Simulation summary

## Si dangling bond (backed by three Si) with B in place of the Si near the interface of SiO2 on Si0.75Ge0.25(001) strained to Si, located in Si0.75Ge0.25, interface 2 at a distance of 0.8 Å
r2SCAN results
remark: one site in one model; not checked against measurements
passivation reaction energy (negative if exothermic) exchanging atoms with α-rhombohedral B and Si (Fermi level at mid-gap of Si0.75Ge0.25): 0.79 eV